{"formula": "GaAl4N2As3", "sg": "R3m", "case": "+0.75% biaxial strain in the (0001) plane", "xc": "HSE06", "volume [Å³/atom]": 18}